D03 Ta3W(1 1 0) surface, 9.2-Å-thick slab
functional: PBEsol
DOS within ~0.2 eV of EF: 0.996 states/eV per atom

tetragonal Ti2Ga3(1 0 0) surface in P4/m, 21.7-Å-thick slab
functional: PBEsol
DOS within ~0.2 eV of EF: 0.578 states/eV per atom

CoNi in Pnma, (100) surface, 8.5 Å film
functional: rev-vdW-DF2
DOS within ~0.2 eV of EF: 1.259 states/eV per atom
spin polarisation near the Fermi level: -73.49 %
largest single-site spin moment (m_max): 1.834 μ_B

W5As4, film, in (110) orientation,, ≈14-Å-thick layer
functional: PBEsol
DOS within ~0.2 eV of EF: 0.573 states/eV per atom

orthorhombic Fe4PtNi(1 1 0) surface in Pmmm, 8.3-Å-thick slab
functional: HSE06
DOS within ~0.2 eV of EF: 0.354 states/eV per atom
spin polarisation near the Fermi level: -50.39 %
largest single-site spin moment (m_max): 3.387 μ_B

Zr5AgIn4 in P4/mmm
functional: rev-vdW-DF2
DOS within ~0.2 eV of EF: 0.666 states/eV per atom

tetragonal AuCu2SiS4(1 0 0) surface in I-42m, 10.7-Å-thick slab
functional: HSE06
DOS within ~0.2 eV of EF: 0.440 states/eV per atom

CaCu2As2 in P4/nmm, (100) surface, 4.1 Å film
functional: HSE06
DOS within ~0.2 eV of EF: 0.372 states/eV per atom

tetragonal SrAu2Zn2(1 0 0) surface in I4/mmm, 8.4-Å-thick slab
functional: optB86b-vdW
remark: doubtful
DOS within ~0.2 eV of EF: 0.420 states/eV per atom

tetragonal Pd4Cu(1 1 0) surface in I4/mmm, 3.9-Å-thick slab
functional: BEEF-vdW
remark: doubtful
DOS within ~0.2 eV of EF: 1.830 states/eV per atom

Co5Si in P4/mmm, (101) surface, 5.0 Å film
functional: LDA
DOS within ~0.2 eV of EF: 1.266 states/eV per atom
spin polarisation near the Fermi level: -52.83 %
largest single-site spin moment (m_max): 1.758 μ_B

tetragonal Au6CuIn2(1 0 0) surface in P42/mnm, 8.8-Å-thick slab
functional: r2SCAN
DOS within ~0.2 eV of EF: 0.362 states/eV per atom

IrRh2In4, film, in (10-11) orientation,, thickness ≈ 8 Å, indices referred to the ordered cell
functional: r2SCAN
DOS within ~0.2 eV of EF: 0.615 states/eV per atom

TaAsTe in Immm, (001) surface, 12.9 Å film
functional: BLYP
remark: doubtful
DOS within ~0.2 eV of EF: 0.647 states/eV per atom

Hf5Co4Pd in P4/mmm, (101) surface, 9.2 Å film
functional: LDA
DOS within ~0.2 eV of EF: 1.168 states/eV per atom
spin polarisation near the Fermi level: -8.34 %
largest single-site spin moment (m_max): 0.535 μ_B

Ni2ZnAl2 in P-3m1, (0001) surface, 4.9 Å film
functional: LDA
remark: doubtful
DOS within ~0.2 eV of EF: 0.484 states/eV per atom

YPt2Sn, (10-10) film, about 12 Å thick
functional: r2SCAN
DOS within ~0.2 eV of EF: 0.450 states/eV per atom

Hf2PdP2 in P63/mmc, (10-10) surface, 13.5 Å film
functional: r2SCAN
DOS within ~0.2 eV of EF: 0.300 states/eV per atom

tetragonal TaCo5Al4 in P4/mmm
functional: r2SCAN
DOS within ~0.2 eV of EF: 0.348 states/eV per atom

orthorhombic NbPt2(1 1 0) surface in Immm, 11.4-Å-thick slab
functional: PBEsol
DOS within ~0.2 eV of EF: 0.662 states/eV per atom

monoclinic Sr2Ni2Sn2N(0 1 0) surface in C2/m, 4.2-Å-thick slab
functional: r²SCAN+rVV10
DOS within ~0.2 eV of EF: 0.639 states/eV per atom

Ga2Sn2Bi in P4/mbm, (100) surface, 12.8 Å film
functional: r²SCAN+SOC
remark: doubtful
DOS within ~0.2 eV of EF: 0.375 states/eV per atom

tetragonal MnFePtNi3(1 1 0) surface in P4mm, 5.6-Å-thick slab
functional: HSEsol
DOS within ~0.2 eV of EF: 0.285 states/eV per atom
spin polarisation near the Fermi level: -31.99 %
largest single-site spin moment (m_max): 4.229 μ_B

orthorhombic ZrPdIn2 in Cmcm
functional: PBEsol
DOS within ~0.2 eV of EF: 0.585 states/eV per atom
arithmetic mean of the Voigt and Reuss shear moduli: 34.75 GPa
polycrystalline Young's modulus (Hill): 94.98 GPa
Poisson's ratio (Voigt–Reuss–Hill average): 0.366
longitudinal sound velocity vl (polycrystalline): 4.291 km/s
shear sound speed (polycrystalline): 1.970 km/s

tetragonal Zr4PtCu(1 1 0) surface in P4/mmm, 9.3-Å-thick slab
functional: r²SCAN+SOC
DOS within ~0.2 eV of EF: 0.948 states/eV per atom

Zr4CoPt in P4/mcc, (101) surface, 6.2 Å film
functional: HSE03
DOS within ~0.2 eV of EF: 0.773 states/eV per atom

ScPd4Au3 in I4/mmm, (100) surface, 10.2 Å film
functional: PBEsol
DOS within ~0.2 eV of EF: 0.301 states/eV per atom

Mo2Pd3, film, in (001) orientation,, ~10 Å thick ({100} of the parent cubic lattice), outermost Pd replaced by Ni
functional: LDA
DOS within ~0.2 eV of EF: 1.099 states/eV per atom

tetragonal VIr
functional: PBEsol
DOS within ~0.2 eV of EF: 1.072 states/eV per atom
avg. Fermi velocity vF: 4.515 10⁵ m/s

tetragonal La2Y4Sn3O2(1 0 1) surface in I4/mmm, 4.6-Å-thick slab
functional: HISS
DOS within ~0.2 eV of EF: 0.724 states/eV per atom

L21 MnCu2In(1 1 0) surface, 6.5-Å-thick slab
functional: r2SCAN
remark: doubtful
DOS within ~0.2 eV of EF: 0.421 states/eV per atom

trigonal ZrNb2MoN4(11-20) surface in P3m1, 4.5-Å-thick slab
functional: LDA
DOS within ~0.2 eV of EF: 0.714 states/eV per atom